Calculated properties

1. tetragonal YMn₂Ga₅ (I4/mmm, #139): DFT-r2SCAN 4p orbital population per Ga atom (occupied states) 2.1, DOS-weighted average of E − E_F over occupied Ga 4p states -3.42 eV
2. rhombohedral MgTe₆O₁₃ (R-3, #148): DFT-r2SCAN average volume of magnesium atoms by Bader partitioning 4.9 Å3, average volume of tellurium atoms by Bader partitioning 16.6 Å3, average volume of oxygen atoms by Bader partitioning 14.1 Å3
3. LaScRhSi2 (I-4m2): DFT-r2SCAN bare intraband plasma frequency ħω_p 3.03 eV, lowest principal unscreened plasma frequency 2.64 eV, first (lowest) plasmon energy 15.15 eV, solar-weighted absorptance of an optically thick sample 50 %, fraction of daylight transmitted by a 10-nm-thick film 20 %, width of the hyperbolic region 0.00 eV
4. monoclinic RaCuS₃ (P2₁, #4): r²SCAN+rVV10 theoretical E_g^SOC 0.00 eV